First-principles data

With r2SCAN+rVV10, we obtain for K1 S4 Sr1 Ta1 (space group P21/m, No. 11) an energy above hull of 0.0 meV/atom, a cohesive energy of 5.02 eV/atom, a density of 3.69 g/cm³ and a formation energy with spin-orbit coupling of -1.663 eV/atom.

Calculations on BiOF (space group Pbcm) with DFT-r2SCAN yield an energy above hull of 0.0 meV/atom, a cohesive energy of 3.95 eV/atom, a density of 9.16 g/cm³ and a formation energy with spin-orbit coupling of -1.781 eV/atom. Measurements on BiOF (zavaritskite, P4/nmm) find a density of 9 g/cm³ (measured specific gravity).